According to r2SCAN meta-GGA, the Si-C pair (Si on Mo's site and interstitial C) in Mo [Im-3m] (108-site supercell, 2.40 Å apart, sharing no host neighbours, C beside 5 Mo) has a d_min(C-Mo) of 1.93 Å.